First-principles data

KAgV2Te2O12 (Cc) (temperature: 300, mass of: K, mass: 107.9) was studied in Boltzmann equation in the hybrid HSE06, with K's mass set to 107.9, where its mean lattice thermal conductivity at 300 K by the Boltzmann equation in HSE06, with one element's mass changed equals 1.22 W/(m K), its lattice thermal conductivity in its best direction at 300 K by the Boltzmann equation in HSE06, with one element's mass changed equals 1.33 W/(m K), its lattice thermal conductivity in its worst direction at 300 K by the Boltzmann equation in HSE06, with one element's mass changed equals 1.07 W/(m K), its ratio of the best direction's lattice thermal conductivity to the worst's at 300 K by the Boltzmann equation in HSE06, with one element's mass changed equals 1.24, its mean lattice thermal conductivity with one isotope of each element at 300 K by the Boltzmann equation in HSE06, with one element's mass changed equals 1.23 W/(m K) and its mean width of the phonons, as a share of their frequency, at 300 K by the Boltzmann equation in HSE06, with one element's mass changed equals 4.25 %.
LuCu$_{3}$In$_{2}$O$_{6}$ (C2/m, no. 12) (temperature: 300, grain: 50, mass of: Lu, mass: 114.8) was studied in Boltzmann equation in the hybrid HSE06, with Lu's mass set to 114.8, where its mean lattice thermal conductivity at 300 K by the Boltzmann equation in HSE06, with one element's mass changed equals 25.64 W/(m K), its lattice thermal conductivity in its best direction at 300 K by the Boltzmann equation in HSE06, with one element's mass changed equals 37.83 W/(m K), its lattice thermal conductivity in its worst direction at 300 K by the Boltzmann equation in HSE06, with one element's mass changed equals 19.12 W/(m K), its ratio of the best direction's lattice thermal conductivity to the worst's at 300 K by the Boltzmann equation in HSE06, with one element's mass changed equals 1.98, its mean lattice thermal conductivity with one isotope of each element at 300 K by the Boltzmann equation in HSE06, with one element's mass changed equals 25.98 W/(m K) and its mean width of the phonons, as a share of their frequency, at 300 K by the Boltzmann equation in HSE06, with one element's mass changed equals 1.30 %.